Q: What does r2SCAN meta-GGA give for SrPdPt in Imma?
A: The mean distance from Pd to its 6 nearest neighbours is 2.778 Å.

Q: What does GGA-PBEsol give for Ti5Pd3Si8 in Pm?
A: The mean distance from Pd to its 6 nearest neighbours is 2.528 Å.

Q: What does GGA-PBEsol give for CuPd2PAs in Pmm2?
A: The mean distance from Pd to its 6 nearest neighbours is 2.529 Å.